Calculated properties

| Formula | Case | Method | Remark | Result |
|---|---|---|---|---|
| H/GaN(0001) | reaction H2O(g) + H* → OH* + H2(g) (exchange with a surface group; the molecule's H atom bonds to the surface group's H atom, and the rest of the molecule stays on the surface) at a surface Ga atom, H on three top atoms in four, 1.05 nm² cell | r2SCAN+rVV10 | the saddle covers only part of the step | zero-point correction to the activation barrier (from the adsorbed state) -0.16 eV; zero-point correction to the transition-state energy (relative to the separated reactants) -0.05 eV |
| In-Ga-Zn oxide (amorphous, 4:1:1 metal atomic ratio) | O atom (neighbours Ga at 1.80 Å (which has 3 O), Zn at 1.95 Å (4 O), In at 2.19 Å (6 O); 1.92 Å from the defect) at an O vacancy holding one H (charge 0; as H on metal; the missing O was bonded to 2 In, 1 Ga and 1 Zn; nearest metals Zn at 2.0 Å, In at 2.3 Å, In at 2.3 Å, Ga at 2.3 Å and Ga at 3.3 Å) | LAK on r2SCAN geometries | a learned potential made the glass; it may ionize in a larger cell; this form is never the stable one in HSE06 | net s spin on the atom (in its PAW sphere) 0.006 electrons; net p spin on the atom (in its PAW sphere) 0.064 electrons |
| amorphous InGaZnO4 of low density (4.75 g/cm³) | H atom (of a hydroxyl; nearest O at 0.972 and 2.45 Å; its O has Zn at 1.94 Å (which has 4 O), Zn at 2.13 Å (3 O), In at 2.17 Å (6 O)) at interstitial H (charge -1; as a hydroxyl; nearest metals Zn at 2.4 Å, In at 2.5 Å, Zn at 2.5 Å, Zn at 2.9 Å and Ga at 3.1 Å) | HSE06 on r2SCAN geometries | such values missed their lab check, which had only other elements; a learned potential made the glass; metals trap two of the electrons, and in HSE06 such forms are almost never as stable as charge +1 | quadrupole coupling C_Q of ²H 0.281 MHz; field-gradient asymmetry η 0.04 |
| a-SiO2 with 4.1 OH/nm² | reaction O-H* + O-Hf(OH)3* → (O)2Hf(OH)2* + H2O (condensation; following O-H* + HfCl4 → O-HfCl3* + HCl and then O-HfCl3* + H2O → O-HfCl2(OH)* + HCl and then O-HfCl2(OH)* + H2O → O-HfCl(OH)2* + HCl and then O-HfCl(OH)2* + H2O → O-Hf(OH)3* + HCl; the grafted Hf is bonded to one O and one OH of the surface), 1.45 nm² cell | ωB97M-V//r2SCAN+rVV10 | not checked against measurements; may be largely strain; one patch of a glass that a learned potential made | reaction energy (to the separated products) 0.46 eV; reaction energy (to the adsorbed products, before desorption) -0.06 eV; desorption energy of the gaseous product 0.52 eV |
| PF3 adlayer on the Ni/Si-terminated NiSi(010) surface (b < a < c) | 1.16 nm² cell | rev-vdW-DF2 | - | work function (3.5 per nm²) 5.40 eV; mean Bader charge per adsorbate (3.5 per nm²) -0.31 e; work function (6.1 per nm²) 5.36 eV; mean Bader charge per adsorbate (6.1 per nm²) -0.20 e |
| Ni/Mo(110), single adatom at a close-packed step | - | transition-state theory on r2SCAN+rVV10 | this method missed its lab check on barriers; the slab's magnetism may be an artefact | rate per path of hopping along the step's foot (25 °C) 3900 s⁻¹; rate per path of hopping along the step's foot (100 °C) 250000 s⁻¹; rate per path of hopping along the step's foot (250 °C) 2.9e+07 s⁻¹; rate per path of hopping along the step's foot (400 °C) 4e+08 s⁻¹ |
| gas-phase dissociative electron attachment e⁻ + TeMe → Te + CH3⁻ | - | CCSD(T)//ωB97X-D3(BJ) | not checked against measurements | thermochemical threshold energy at 0 K 2.14 eV |
| yttrium substituting for aluminum at the 180-degree domain wall on (21-30) in wurtzite AlN | an IDB* with a kink every 2½ cells, whose step moves those kinks, at +4% biaxial strain across the polar axis, charge 0, one defect per 83 Å² of wall | HSE06 on r2SCAN+rVV10 geometries | not checked against measurements | barrier for the wall to step through the defect (easier direction) 0.484 eV; barrier for the wall to step through the defect (harder direction) 0.501 eV; highest overall climb for the wall to pass the defect (easier direction) 0.844 eV; highest overall climb for the wall to pass the defect (harder direction) 0.886 eV; barrier for the same area of wall without the defect 0.654 eV |
| amorphous In-Ga-Zn oxide (In:Ga:Zn = 1:3:2) | Zn atom (bonded to 4 O at 1.85 to 2.20 Å), defect-free, quenched sample 7 | HSE06 on r2SCAN geometries | such values missed their lab check; a learned potential made the glass | quadrupole coupling C_Q of ⁶⁷Zn 30.4 MHz |
| Zn0.67Mg0.33O:Se (wurtzite, 2.08% of anion sites substituted) | stress-free, one quasi-random Zn32Mg16O47Se cell, single domain | r²SCAN | the same calculation in r2SCAN+rVV10 missed its lab check | piezoelectric constant d33 14.4 pm/V; piezoelectric constant d31 -6.6 pm/V; piezoelectric constant d15 -10.4 pm/V; piezoelectric constant d33,f of a clamped film (along c) 7.41 pm/V |
| the (31-43) twin boundary in WC-type MoP | - | PBEsol | not checked against measurements | grain boundary energy 1.790 J/m² |
| monoclinic HfO2 | pair made of a Sn-for-Hf substitution and H in an interstitial position, charge 0, spin 1/2, about C1 symmetry, nucleus: O with 2 Hf at 2.02 to 2.10 Å and 1 Sn at 2.05 Å, 2.05 Å from the atom with the most spin | PBEsol on HSE06 geometries | this charge is never the stable one | isotropic ¹⁷O hyperfine coupling a -63.6 MHz; axial ¹⁷O hyperfine coupling b (A∥ = a + 2b) -10.4 MHz; quadrupole coupling eQVzz/h of ¹⁷O -2.19 MHz; net spin on the atom (in its Voronoi cell) 0.071 electrons |